At the r2SCAN+rVV10 level, a short-circuited TiN(111)/Hf0.5Zr0.5O2(001)/TiN(111) capacitor with a polar Pca2_1 film and Ti-terminated electrodes (8 cation planes thick, ordered alloy, rock-salt TiN strained to fit the film, abrupt single-domain model, polarization counted from cubic fluorite, polarized from bottom to top, with one O vacancy between cation planes 2 and 3 from the bottom, on a site that is fourfold in the bulk, one per 79 Å², neutral cell, planes counted from the interface that the polarization points away from) (remark: not checked against measurements; the film became distorted at an interface) shows a shift of the local bands in cation layer 1 caused by the defect, measured from the Fermi energy of -0.01 eV, a shift of the local bands in cation layer 2 caused by the defect, measured from the Fermi energy of 0.07 eV, a shift of the local bands in cation layer 3 caused by the defect, measured from the Fermi energy of 0.09 eV, a shift of the local bands in cation layer 4 caused by the defect, measured from the Fermi energy of -0.01 eV, a shift of the local bands in cation layer 5 caused by the defect, measured from the Fermi energy of -0.01 eV and a shift of the local bands in cation layer 6 caused by the defect, measured from the Fermi energy of -0.02 eV.